HSE06+TS (on r2SCAN+U+rVV10's structures) predicts that Ni3(PO4)2·8H2O (space group C2/m, monoclinic) (scheme: MBD-FI, parts: layers) has an exfoliation energy from HSE06 with the Tkatchenko–Scheffler correction of 54.2 meV/Å².
r²SCAN predicts that the (11-20) facet of CuPt-ordered Ga0.5Al0.5As has an adsorption energy of the undissociated H2 molecule with the r²SCAN meta-GGA of -0.06 eV.
HSEsol gives Li24Nb7O28Ru (space group P1, triclinic) a mean atomic volume of 9 A^3/atom.
Measurements on InSe (rhombohedral, R3m) find a formation enthalpy of -118 kJ/mol (298 K). r²SCAN predicts that InSe (space group Pnnm) has a formation enthalpy of -0.6 eV/atom.
the study of doping limits (r2SCAN, against HSE06's band edges) gives Pb2(PO4)I (space group P21/c) an n-type doping limit below the conduction band minimum of 0.83 eV.
r2SCAN+rVV10 predicts that the (3 1 2) facet of GeTh2 (space group I4/mcm, tetragonal) has a WF of 3.3 eV.
r²SCAN predicts that Ga2O5Zr (space group Cmcm, orthorhombic) has a formation enthalpy of -2.6 eV/atom.
r²SCAN gives Hf8O32TaZr7 (space group P1, triclinic) a G of 108 GPa and an elastic modulus (E) of 280 GPa.
the study of adsorption in HSE06+D4 (starting from r2SCAN's structures) predicts that the (01-12) surface of PdRhO2 (space group R-3m) has a CO adsorption energy (HSE06+D4) of -1.84 eV.
r²SCAN gives TiNb4Mo3 (space group P4mm) a formation enthalpy of -0.1 eV/atom.
r2SCAN+rVV10 predicts that Hf2InNb (space group P4/mmm, tetragonal) has a bulk modulus B0 of 119 GPa.
band alignment (HSE06, as a correction to r2SCAN+rVV10) predicts that the (0 1 0) facet of wurtzite-stannite Cu2HgS4Si has a barrier height min(Φe, Φh) from InP at the HSE06 level of -0.03 eV, a hybrid-functional (HSE06) hole barrier ΔEv from InP for the most stable surface of 0.29 eV and a conduction-band discontinuity with respect to InP (HSE06 hybrid functional, lowest-energy surface) of -0.03 eV.
r²SCAN predicts that Cu2KS4V (space group Ama2, orthorhombic) has a G of 12 GPa and an elastic modulus (E) of 32 GPa.
r2SCAN+rVV10 predicts that Sb3Tb4Te (space group Pm-3m, cubic) has a density ρ of 7.98 g/cm^3, an E_compound − E_competing phases of 5 meV/atom and an electronic density of states at the Fermi level N(EF) of 0.23 per eV per atom.
r2SCAN+D4 gives ScSe2Te (space group Cmcm, orthorhombic) a formation enthalpy of -0.9 eV/atom.
r2SCAN+rVV10 predicts that wurtz-kesterite CZSiS has a bulk modulus B0 of 90 GPa.
HSE06 gives Sr2HfS4 (space group Pbam) a calculated min. direct gap of 2.40 eV and a calculated fundamental gap including spin–orbit effects of 2.39 eV.
r²SCAN predicts that the (211) surface of La3In5O12 (space group Ia-3d) (remark: may be polar) has a specific surface energy of 1.3 J/m2.
r2SCANh gives Hg7MgS16Zn8 (space group P1, triclinic) a calculated energy band gap of 1.6 eV.
r²SCAN gives the (101) surface of Li2GeN2 (space group I-42d) a valence band maximum below the vacuum level of 3.4 eV.
As measured, Cr2CuTe4 (Fd-3m) has a density of 6.67 g/cm³ (spinel). r²SCAN predicts that spinel Cr2CuTe4 has a density ρ of 6.41 g/cm^3, an E_compound − E_competing phases of -31 meV/atom, a cohesive energy of 3.25 eV/atom and an electronic density of states at the Fermi level N(EF) of 0.34 per eV per atom.
optB86b-vdW predicts that BrLuSe (space group Pmmn, orthorhombic) has a magnetic moment of 0.0 Bohr magnetons per atom.
r²SCAN gives Cu5Si2 (space group C2/m, monoclinic) a formation enthalpy of 0.0 eV/atom.
r²SCAN predicts that interstitial He in SrO3 (space group Aea2) has a change in total magnetization of the cell upon insertion of one He atom of 0.00 μ_B.
r2SCAN+rVV10 gives a neutral vacancy on the selenium sublattice (VSe) in Cd2Cs3HgSe9Y3 (space group Cmcm, orthorhombic) a vacancy-induced Δμ_tot of 0.00 μ_B.
r²SCAN gives the (1 0 0) facet of A15 SbTa3 a specific surface energy of 2.4 J/m2.
RPBE gives the (1 3 1) facet of Ir5Sc (space group Cmmm, orthorhombic) (remark: on (131), C next to Ir, O to Ir and Sc) a dissociation barrier of adsorbed CO2 (RPBE) of 0.59 eV, a dissociative chemisorption energy of CO2 with fragments on neighbouring sites at the RPBE level of -1.42 eV and a RPBE transition-state energy for CO2 dissociation of -0.02 eV.
G0W0 with spin-orbit coupling gives CsSeTl (space group P4/nmm, tetragonal) a calculated energy band gap of 2.0 eV.
PBEsol gives the (331) surface of Heusler CuAuZn2 (space group Fm-3m) a WF of 4.6 eV.
r²SCAN predicts that the (10-11) facet of CGeTi2 MAX phase (space group P6_3/mmc, hexagonal) has a specific surface energy of 2.1 J/m2.
HSE06 predicts that CuGa5Te8 (space group C2, monoclinic) has a calculated min. direct gap of 0.83 eV.
r²SCAN predicts that the (20-21) facet of NiAs-type nickel bismuthide (no spin) has a specific surface energy of 0.6 J/m2.